Calculated properties

## Lu2Se2S (Immm)
perturbation theory (r2SCAN) results
electronic permittivity, as AMSET was given it: 6.6

## Ga2Sc (Imma)
r2SCAN meta-GGA results
bulk modulus: 90 GPa